Computed values

Ir₂FeCd [Fm-3m, cubic]
functional: PBEsol+DMFT
max. long-lived d moment (PM state): 2.885 μ_B
maximum short-time (τ = 0) d-shell moment: 3.036 μ_B